DFT results

At the HSE06 level, Ca substituting for Sr (site 2 of 2) in Sr3Fe2CoO9 (space group P-3m1) (1 in 9) (remark: doubtful: it includes the strain energy of another functional's geometry) shows a ΔE_sub of 0.06 eV. According to HSE06, Re substituting for Ti in AlB2-type TiB2 (space group P6/mmm) (1 in 8) has a ΔE_sub of 3.44 eV. At the r2SCAN level, As substituting for Si (site 2 of 3) in WGeSi (space group Fmm2) (1 in 12) shows a ΔE_sub of 0.98 eV. At the HSE06 level, a Sb atom occupying a Si lattice site in Ag2CdSiS4 (space group Pmn2_1) (1 out of 4) shows a ΔE_sub of 2.77 eV. According to r2SCAN, O substituting for Cl (next to 1 Mg and 2 Mn) in a sheet of Mg2MnCl6 (1 in 18) has a ΔE_sub of 0.46 eV. At the SevenNet-l3i5 (machine-learned potential) level, a Hf atom occupying an Y lattice site in C15 YCo2 (1 out of 8) shows a ΔE_sub of -0.45 eV. At the PBEsol level, a P atom occupying an As lattice site (site 4 of 4) in Ga6AlAs7 (space group I-4m2) (1 out of 14) shows a ΔE_sub of -0.20 eV. At the r2SCAN+D4 level, a Zn atom occupying a Cd lattice site (site 2 of 7) in ordered Mg0.125Cd0.875S0.5Se0.5 (space group P1) (1 out of 14) shows a ΔE_sub of -0.15 eV. According to PBEsol, a Sn atom occupying an In lattice site in Hf2Nb2In (space group I4/mmm) (1 out of 5) has a ΔE_sub of -0.41 eV. At the r2SCAN+D4 level, a P atom occupying a S lattice site in In2S2Se (space group I4_1md) (1 out of 16) shows a ΔE_sub of 2.36 eV. At the r2SCAN level, a Pt atom occupying a Ni lattice site in La2YNi (space group P4mm) (1 out of 8) shows a ΔE_sub of -1.97 eV. According to r2SCAN, a Se atom occupying a Cl lattice site (site 1 of 3) in CsCaMnCl6 (space group C2) (1 out of 18) has a ΔE_sub of 2.69 eV.